First-principles data

With r2SCAN meta-GGA, we obtain for V$_5$Si in Cmmm a ⟨ε$_2$^inter⟩ (800–2500 nm) of 49.
With r2SCAN+rVV10 shifted to the HSE06 gap, we obtain for SnSO$_4$ in Pnma an absorption threshold for vertical transitions at α = 1 μm⁻¹ of 5.51 eV, a theoretical blueshift of the absorption onset from the bandgap of 0.24 eV, an absorption threshold for vertical transitions at α = 10 μm⁻¹ of 5.83 eV, a direct optical absorption coefficient α at λ = 589 nm of 0.00 per μm and an ideal PCE at 0.5 μm absorber thickness (direct transitions only) of 0.0 %.
Calculations on VNpCsBr$_6$ in P312 with r2SCAN+U+rVV10 shifted to the HSE06 gap yield an ordinary refractive index at 589 nm of 1.75 and a n (E ∥ c, λ = 589 nm) of 1.71.
Calculations on Pt$_6$PdFe$_5$ in Cmmm with r2SCAN meta-GGA yield a DOS at E$_F$ with SOC of 0.55 per eV per atom.
Calculations on Gd2(BO3)F3 in P21/c with r2SCAN shifted to the HSE06 gap yield a refractive index at 589 nm nearly normal to the bc plane of 1.68, a refractive index n$_b$ at 589 nm of 1.70 and a 589 nm refractive index for polarization 5° off the c-axis of 1.71.
With r2SCAN+rVV10, we obtain for BaPuS3 in Pnma an occupied S 3p band centre relative to the VBM of -1.96 eV.
Calculations on Sn$_2$La$_6$TeSe$_3$ in C2/m with r2SCAN+rVV10 yield a resistivity–mean free path product along the worst axis of 33.0 ×10⁻¹⁶ Ω m².
Calculations on Na$_2$MoO$_6$Se in P2$_1$3 with r2SCAN shifted to the HSE06 gap yield an absorption threshold for vertical transitions at α = 10 μm⁻¹ of 5.17 eV, a direct optical absorption coefficient α at λ = 589 nm of 0.00 per μm and an ideal PCE at 0.5 μm absorber thickness (direct transitions only) of 0.0 %.
Calculations on Cd$_4$SrLi$_8$ in I4/mmm with r2SCAN meta-GGA yield an absorption cross section per unit volume of a small sphere in water from 400 to 700 nm of 42 μm²/μm³ and an absorption cross section per unit volume of a small sphere in water from 700 to 1350 nm of 3.8 μm²/μm³.
With HSE06 hybrid DFT, we obtain for Co3Sn(PO4)4 in Pm a theoretical minimum vertical gap between the valence and conduction bands of 1.70 eV and a theoretical band-gap energy (incl. SOC) of 1.62 eV.
Calculations on ZrAl3-type InPd$_3$ with r2SCAN meta-GGA yield a mean atoms-in-molecules (AIM) charge on Pd of -0.28 e and a mean atoms-in-molecules (AIM) charge on In of 0.84 e.
With r2SCAN meta-GGA, we obtain for Zn$_3$Pt$_2$Pd$_3$ in Immm a B$_0$ of 179 GPa.
With r2SCAN+rVV10, we obtain for TaRbSBr$_4$ in C2 a distance to the convex hull of 24 meV atom⁻¹, a cohesive energy (E$_{coh}$) of 3.94 eV per atom, a crystal density of 4.81 g/cm³ and an E$_{form}$ (SOC) of -1.336 eV per atom.
With r2SCAN meta-GGA, we obtain for CuMn$_2$Hf$_3$ in P4/mmm a Mn atomic magnetic moment μ(Mn) of 3.38 μ_B and a Cu atomic magnetic moment μ(Cu) of -0.04 μ_B.
Calculations on C$_{16}$H$_{12}$ClFN$_2$ in P-1 with r2SCAN+rVV10 yield an effective electron mass along a direction 7° from [010] of 2.3 mₑ and a m$_e$* (7° from [100]) of 10 mₑ.
Calculations on PbNa$_2$F$_6$ in P-31m with r2SCAN + SOC yield a valence-band spin splitting Δ$_v$ of 0.00 meV, a k-linear spin-splitting coefficient of the valence band of 0.00 eV Å, a conduction-band spin splitting of 0.00 meV and a spin-splitting coefficient α$_{CB}$ of 0.00 eV Å.
With r2SCAN meta-GGA, we obtain for IrV$_3$Nb$_2$ in P6$_3$/mmc an intraband plasma frequency of 3.00 eV, an rms electron group velocity at E$_F$ of 2.39 ×10⁵ m/s, a product of resistivity and mean free path of 14.4 ×10⁻¹⁶ Ω m², a lowest plasma frequency ω$_p$ of 2.38 eV, a maximum Drude plasma frequency of 3.96 eV and a resistivity scaling figure of merit ρλ for the best axis of 8.79 ×10⁻¹⁶ Ω m².
Calculations on Ga$_2$Ni$_3$Ca$_2$ in C2/m with r2SCAN meta-GGA yield a per-atom electron population of the occupied Ni(3d) states of 9.0, a normalized first moment of the occupied Ni 3d projected density of states about E$_F$ of -1.68 eV, a per-atom electron population of the occupied Ga(4s) states of 1.4, a normalized first moment of the occupied Ga 4s projected density of states about E$_F$ of -6.87 eV, a per-atom electron population of the occupied Ga(4p) states of 2.8 and a normalized first moment of the occupied Ga 4p projected density of states about E$_F$ of -2.83 eV.
Calculations on Ca$_7$Ba$_3$ in C2/m with r2SCAN meta-GGA yield a C$_{11}$ of 18.4 GPa, a C$_{12}$ of 12.7 GPa, a C$_{13}$ of 8.7 GPa, a C$_{22}$ of 17.4 GPa, a C$_{23}$ of 11.1 GPa and a C$_{33}$ of 20.7 GPa.
Calculations on GaIn$_4$Mg$_3$ in I4/mmm with r2SCAN meta-GGA yield a shear modulus G of 12.6 GPa, an elastic modulus (E) of 34.6 GPa, a Poisson's ratio of 0.38, a crystal density of 5.54 g/cm³, a bulk modulus −V(∂P/∂V) of 46.9 GPa and a universal anisotropy index A^U of 0.38.
With r2SCAN meta-GGA, we obtain for Pt$_4$CuS$_8$ in R-3m a N(E$_F$) of 0.18 per eV per atom.
Calculations on Cu$_2$Ir in C2/m with r2SCAN meta-GGA yield a theoretical band-gap energy (incl. SOC) of 0.00 eV.
Calculations on CrY$_2$LiO$_6$ in P2$_1$/c with r2SCAN+U yield a formation energy of -2.96 eV per atom.
With r2SCAN+rVV10 shifted to the HSE06 gap, we obtain for Cs2Zn(CO3)2 in R-3m an absorption threshold for vertical transitions at α = 1 μm⁻¹ of 6.54 eV, a theoretical blueshift of the absorption onset from the bandgap of 1.30 eV, an absorption threshold for vertical transitions at α = 10 μm⁻¹ of 6.82 eV, a direct optical absorption coefficient α at λ = 589 nm of 0.00 per μm and an ideal PCE at 0.5 μm absorber thickness (direct transitions only) of 0.0 %.
Calculations on Pd6InSb2 in P-62m with r2SCAN meta-GGA yield a cell volume per atom of 17.2 Å3/atom.
With r2SCAN meta-GGA, we obtain for Nb3SiN in Cmcm an intraband plasma frequency of 3.44 eV, an rms electron group velocity at E$_F$ of 4.24 ×10⁵ m/s, a product of resistivity and mean free path of 19.0 ×10⁻¹⁶ Ω m², a lowest plasma frequency ω$_p$ of 2.37 eV, a maximum Drude plasma frequency of 4.63 eV and a resistivity scaling figure of merit ρλ for the best axis of 11.7 ×10⁻¹⁶ Ω m².
With r2SCAN meta-GGA, we obtain for ScBa$_2$F$_8$ in C2/m a principal component of the electric field gradient at the barium site of 13.1 ×10²¹ V/m², an asymmetry parameter η of the Ba EFG tensor of 0.89, a magnitude of the Ba quadrupole coupling constant of 74.9 MHz, a Ba NQR frequency ν$_{NQR}$ (highest line) of 42.1 MHz, a principal component of the electric field gradient at the scandium site of 10.8 ×10²¹ V/m² and an asymmetry parameter η of the Sc EFG tensor of 0.25.
With r2SCAN+rVV10, we obtain for Sr$_2$As in I4/mmm a mean atoms-in-molecules (AIM) charge on Sr of 1.19 e and a mean atoms-in-molecules (AIM) charge on As of -2.11 e.
With r2SCAN+rVV10, we obtain for K2CePuS4 in P2/m an electron density-of-states effective mass of 5.8 mₑ, a conduction band effective density of states N$_c$ at room temperature of 3.5e+20 cm^-3, an energy separation to the next conduction band of the same spin of 0.16 eV, a separation between the spin-up and spin-down conduction band minima of 0.12 eV, a density of states effective mass of holes of 15 mₑ and a N$_V$ (300 K) of 1.4e+21 cm^-3.
With r2SCAN+U+rVV10 shifted to the HSE06 gap, we obtain for MnCuTl$_2$Br$_5$ in Cmc2$_1$ a n(0) of 2.09, an ε$_∞$ of 4.39, a n(589 nm) of 2.17, a long-wavelength Δn of 0.034, a birefringence Δn at 589 nm of 0.041 and a V-number of 21.
With r2SCAN meta-GGA, we obtain for ZrHf$_2$Sc$_9$ in P4/mmm (remark: metallic, and in good metals electrons carry most of the heat) a Pugh's ductility index (B/G) of 1.86, a longitudinal speed of sound of 4.73 km s⁻¹, a transverse elastic wave velocity v$_t$ of 2.65 km s⁻¹, an average elastic wave velocity v$_m$ of 2.95 km s⁻¹, a Debye temperature of 304 K and a minimum lattice thermal conductivity κ$_{min}$ of 0.67 W/(m·K).
Calculations on Pd$_3$Ni in Pmm2 with r2SCAN meta-GGA yield a theoretical band gap of 0.00 eV.